Calculated properties

We ran transition-state theory on r²SCAN+rVV10 (no better than guessing on published processes) on the initial uptake of SiH2I2 with no inhibitor on Si(100)-(2×1) with H-Si-Si-H dimers versus OH-terminated amorphous SiO₂ (4.1 groups/nm²) (precursor pressure at the surface 10 Pa) (remark: this method missed its lab check on sticking probabilities; first steps on ideal surfaces, not a film's selectivity; one patch of a glass that a learned potential made; the limits are for a further step that takes 1 s or no time; the slab has a lower form; this approach missed its lab check on selectivity; uptake on H-terminated Si is rough) and found that its lower limit of log10 of the uptake rate on H-terminated Si over that on SiO2 (250 °C) is -9.2, its lower limit of log10 of the uptake rate on H-terminated Si over that on SiO2 (400 °C) is -6.9, its lower limit of log10 of the uptake rate on H-terminated Si over that on SiO2 (550 °C) is -5.5, its upper limit of log10 of the uptake rate on H-terminated Si over that on SiO2 (250 °C) is -7.4, its upper limit of log10 of the uptake rate on H-terminated Si over that on SiO2 (400 °C) is -5.5 and its upper limit of log10 of the uptake rate on H-terminated Si over that on SiO2 (550 °C) is -4.2.